First-principles data

* trigonal SnZrS2Te2 in P3m1, no. 156: r2SCAN+D3(BJ) volume 27.3 Å³/atom
* orthorhombic F in Fmmm, no. 69, under 1 GPa: SevenNet-l3i5+D3(BJ) (machine-learned potential) (remark: doubtful: it relaxed to a cell whose proportions differ from the given one's by over 8%) volume 12.6 Å³/atom
* orthorhombic IrCo3Ti4La2 in Amm2, no. 38: PBEsol formation energy -0.36 eV/atom
* orthorhombic AgYSrSeTe2 in Cmcm, no. 63: r2SCAN+D3(BJ)-ATM hole mass (harmonic mean over directions) 0.339 m_e
* monoclinic Al2Na6AsP3 in Cm, no. 8: PBEsol shear modulus (Hill average) 15.23 GPa, Young's modulus (Hill average) 38.40 GPa, highest zone-centre vibration of the computed cell 398.9 cm⁻¹, energy of mixing from Na3AlAs2 and Na3AlP2 in the Ibam structure 0.816 meV/atom, Poisson's ratio (Hill average) 0.260, longitudinal speed of sound in a polycrystal 4.623 km/s
* rhombohedral Na3Cs3As2 in R-3m, no. 166: N12-SX electron effective mass 0.16 m_e
* RbLiWO4 in I-4, -1.2% uniaxial strain along [001]: LDA volume 17.0 Å³/atom
* tetragonal Al2Ru5Ta2Ti in P4/mmm, no. 123: r2SCAN (remark: doubtful) resistivity from phonons at 300 K (along c) 106.5 μΩ cm
* In3Al2As2Sb3 in R3m: SOGGA11 (remark: without LO-TO splitting) highest zone-center phonon 327 cm-1
* trigonal PtSn3S6Se2 in P3m1, no. 156, +1.2% [11-20] uniaxial strain: HSE06+D3(BJ) calculated smallest direct gap 2.129 eV
* tetragonal NiRu3Si2 in P-4m2, no. 115: r2SCAN density 8.257 g/cm³, mean distance to the nearest neighbour 2.384 Å, lattice constant a 3.882 Å, lattice constant c 5.580 Å, mean distance from the Ru site to its 4 nearest neighbours 2.397 Å
* orthorhombic CdSr2O3 in Immm, no. 71: PBEsol electron effective mass 0.37 m_e